Calculated properties

| Compound | Space group | Theory | Strongest infrared line wavenumber [cm^-1] | Maximum IR mode intensity [km/mol] | Total integrated IR intensity [km/mol] | Highest longitudinal-optic (LO) polar mode frequency [cm^-1] |
|---|---|---|---|---|---|---|
| BaAl2As2 | P2_1/c | r2SCAN+rVV10 and r2SCAN | 215 | 267 | 1438 | 384 |
| La2ScAlS6 | P2_1/c | r2SCAN | 219 | 1317 | 7640 | 410 |
| CoPdF6 | R-3 | r2SCAN+U and HSE06 | 571 | 948 | 1836 | 634 |
| Ag6NiF8 | R-3 | r2SCAN+U and HSE06 | 221 | 657 | 2715 | 425 |